Computed values

hafnium zirconate (Pc), Sc-N pair (Sc(Hf)–N(O)), polar orthorhombic phase, Hf and Zr in alternate (001) planes, charge +1, spin 1/2, on the O site with 2 Hf and 1 Zr at a mean 2.11 Å, about C1 symmetry, nucleus: Zr with 7 O at 2.04 to 2.44 Å, 3.25 Å from the atom with the most spin by DD-PBE0 on HSE06 geometries => CQ(⁹¹Zr) -58.1 MHz, spin density integrated over the atom's Voronoi cell 0.009 electrons
monoclinic HfO2 (P21/c), Ti on Hf's site next to Zr on Hf's site, charge -1, spin 1/2, about C1 symmetry, nucleus: Zr with 7 O at 2.03 to 2.29 Å, part of the defect, 3.85 Å from the atom with the most spin by PBEsol on HSE06 geometries (remark: not checked against measurements) => CQ(⁹¹Zr) -29.1 MHz
monoclinic ZrO2 (P21/c), Al on Zr's site next to Y on Zr's site, charge -1, spin 1/2, about C1 symmetry, nucleus: Zr with 7 O at 2.08 to 2.22 Å, 3.2 Å from the atom with the most spin by PBEsol on HSE06 geometries (remark: this charge is never the stable one) => CQ(⁹¹Zr) -22.1 MHz, spin density integrated over the atom's Voronoi cell -0.004 electrons